Calculated properties

a parallel bilayer of InSe in AbbA AbbA stacking (biaxial strain ε = +4%, site order: bottom to top, uppercase = anion) was studied in HSE06-D3(BJ) on r2SCAN+rVV10 geometries (remark: not checked against measurements; sensitive to the layer spacing, which this method didn't relax), where its total energy relative to the AbbA BccB-stacked bilayer equals 166.34 meV per unit cell.
N on O's site in amorphous In-Ga-Zn oxide (In:Ga:Zn = 1:3:2) (at an O site originally bonded to Ga at 1.84 Å, Zn at 1.89 Å, In at 2.16 Å) was studied in r2SCAN meta-GGA (remark: a learned potential made the glass; not checked against measurements, and a related check on crystals missed; the RPA puts such levels lower in energy; one site in one model; may include the glass's own relaxation), where its transition level ε(+1/−1) measured down from the CBM equals 0.87 eV.
an isolated Ru⁰–Tl⁰ atom pair (for the lowest-energy unrestricted determinant found) was studied in scalar-relativistic r2SCAN, where its twice the total spin projection (2S_z) at 1.6 Å equals 1, its twice the total spin projection (2S_z) at 1.8 Å equals 3, its twice the total spin projection (2S_z) at 2 Å equals 3, its twice the total spin projection (2S_z) at 2.2 Å equals 3 and its twice the total spin projection (2S_z) at 2.4 Å equals 3.
Within r2SCAN meta-GGA, w-Al0.67Sc0.33N with Ca at 12.5% of the metal sites and charge-balancing vacancies at 4.17% of the N sites (no applied stress, one SQS realization with cell contents Al26Sc16Ca6N46, uniformly poled (one domain)) (remark: not checked against measurements; linear only in small strains) is found to have a C11 of 235 GPa, a C12 of 129 GPa, a C13 of 113 GPa, a C33 of 151 GPa and a C44 of 88 GPa.
TiO2(110) (rutile, initially clean) following 1:2 O-to-Cl exchange of 0.9 O/nm² (A = 1.15 nm² per surface cell) was studied in HSE06//r2SCAN+rVV10 (remark: a rebuilt layer, which a real surface needn't reach; sensitive to the slab's thickness), where its E_v of the slab's upper half relative to E_vac equals -8.84 eV and its CBM of the slab's upper half vs. vacuum equals -5.21 eV.
Within HSE06 on r2SCAN geometries, an O atom (bonded to 1 In and 3 Ga; to 1 In and 2 Ga without the defect; 2.40 Å from the defect) at interstitial H (charge -1; as H on metal; nearest metals Ga at 1.7 Å, Zn at 1.8 Å, Ga at 2.5 Å, In at 2.9 Å and In at 3.2 Å) in a-InGaZnO4 model prepared by cooling at 3 K/ps (remark: such values missed their lab check; a learned potential made the glass; usually not the lowest form at this charge) is found to have a C_Q(¹⁷O) of -3.77 MHz.
MoCl5 adsorbed on a full inhibitor layer of phenylphosphonic acid (bound by PhPO3H2 + OH* → PC6H6O3* + H2O; 3.4 per nm²), less one molecule per cell, on a-SiO2 (4.1 OH/nm²) (slab cell with a surface area of 1.45 nm²) was studied in r2SCAN+rVV10 (remark: one patch of a glass that a learned potential made; the slab has a lower form), where its nearest-neighbour distance from the molecule's Cl to surface H equals 2.47 Å, its shortest molybdenum–oxygen distance, from the molecule to an inhibitor equals 2.06 Å, its vertical position of the precursor's Mo atom relative to the topmost non-hydrogen atom of the unperturbed layer, positive above equals -1.1 Å and its net Bader charge of the adsorbed molecule equals -0.15 e.
H/Cu(111) with 13.7 H atoms nm⁻² adsorbed on the originally clean surface (A = 0.66 nm² per surface cell) was studied in RPBE//r2SCAN+rVV10 (remark: r2SCAN+rVV10 missed its lab check on level shifts), where its work function equals 4.70 eV and its shift in work function (ΔΦ) caused by the surface modification equals 0.04 eV.
Within scalar-relativistic r2SCAN, an isolated pair of neutral Se and Au atoms (lowest electronic state found, spin-unrestricted) is found to have a ⟨S²⟩(R = 0.8 Å) of 0.75, a ⟨S²⟩(R = 0.9 Å) of 0.75, a ⟨S²⟩(R = 1 Å) of 0.75, a ⟨S²⟩(R = 1.1 Å) of 0.75, a ⟨S²⟩(R = 1.2 Å) of 0.75 and a ⟨S²⟩(R = 1.3 Å) of 0.76.
the Zr vacancy on Al-terminated D023 Al3Zr(110) (ideal surface with the energetically preferred termination) was studied in r2SCAN meta-GGA (remark: not checked against measurements; its lowest form is Al vacancy plus Al on Zr's site), where its effective formation energy at 300 °C relative to the stoichiometric bulk crystal equals 1.90 eV.
The initial uptake of pentakis(dimethylamido)tantalum after the inhibitor acetylacetone (enol) (100 Pa; a full layer wherever it stays) on bare W(110) versus methylated amorphous SiO2 (SiOCH model) with 2.8 Si-CH3 per nm² and 1.4 OH per nm² (precursor partial pressure 10 Pa) was studied in transition-state theory on r2SCAN+rVV10 (no better than guessing on published processes) (remark: this method missed its lab check on sticking probabilities; first steps on ideal surfaces, not a film's selectivity; one patch of a glass that a learned potential made; the slab may have a lower form; this approach missed its lab check on selectivity; uptake on W(110) may be too low), where its log10 of the relative uptake rate on W(110) versus SiOCH at 150 °C equals -60.2, its log10 of the relative uptake rate on W(110) versus SiOCH at 250 °C equals -50.6 and its log10 of the relative uptake rate on W(110) versus SiOCH at 350 °C equals -44.1.
Within transition-state theory on HSE06-D3(BJ)//r2SCAN+rVV10, the reaction Ru(cymene)(chd) → Ru(cymene)* + chd (Ru(cymene)(chd) = (1,3-cyclohexadiene)(p-cymene)ruthenium) on a-HfO2 (6.7 OH/nm²) (1.19 nm² surface unit cell, gas-phase pressure of 10 Pa) (remark: r2SCAN+rVV10 missed its lab check on sticking probabilities; a lower path may exist; crowded by its periodic images; one patch of a glass that a learned potential made; with estimated vibrations) is found to have a log10 of the surface reaction rate constant relative to the adsorbed state, k in s⁻¹, T = 250 °C of -20.1.
Within transition-state theory on rev-vdW-DF2//r2SCAN+rVV10, the reaction SiH2Cl2(g) → SiH2Cl* + Cl* (dissociative adsorption) at the two atoms of one dimer (bare Si and bare Si) on Si(001)-2×1 with H background coverage around the reaction site and one As surface atom at the nearest like site not bonded to that site (As site unoccupied by H, 2.36 nm² periodic cell) (remark: r2SCAN+rVV10 missed its lab check on barriers) is found to have a log10 of the rate coefficient in s⁻¹ for crossing the barrier out of the adsorbed state at 800 °C of 11.4 and a log10 of the rate coefficient in s⁻¹ for crossing the barrier out of the adsorbed state at 1000 °C of 11.5.
Within r2SCAN meta-GGA, Ir on Si's site in beta-Si3N4 (space group P63/m) (remark: this charge state isn't settled) is found to have a closest iridium–nitrogen distance, charge state -1 of 1.96 Å and an off-centre displacement of the Ir atom at charge -1 of 0.35 Å.
Within rev-vdW-DF2, SF4 adsorbed on Ru(0001), with a quarter layer of O in hcp hollows (2×2) (coverage 0.99 per nm², intact) (remark: not checked against measurements; at best metastable, as a reacted form is lower in r2SCAN+rVV10; a bond of the surface opens) is found to have an adsorption energy E_ads (negative = exothermic) of -0.70 eV.
Within RPBE ΔSCF on r2SCAN+rVV10 geometries, an F atom (bonded to Ti of the surface; accepting an H bond from O) of reacted ClF3 (split into Cl (on Ti), 2 × F (on Ti) and HF (with H from the slab, with no bond to the surface)) on TiN(111) with a mixed O/OH termination (O:OH = 2:1) filling all sites of the next N layer (surface concentration Γ = 1.08 nm⁻²) (remark: not checked against measurements; an idealized termination; other products may be lower) is found to have a chemical shift ΔE_b of the F 1s photoelectron line against its mean position for the different Cl-bonded F atoms in ClF3 vapour, on adding the substrate's work function before adsorption of -5.21 eV.